Computed values

HSE06 predicts that oxygen-vacancy–nitrogen complex near the interface of an amorphous SiO2 film on amorphous InGaZnO4 (1.6 Å from interface 1 on the amorphous SiO2 side) (remark: one site in one model; a nearby site is lower; a lower state of another sort isn't counted; not checked against measurements) has an E_b(N) at constant q = +1 (vs. free N atom, E_b > 0 means bound) of 5.16 eV.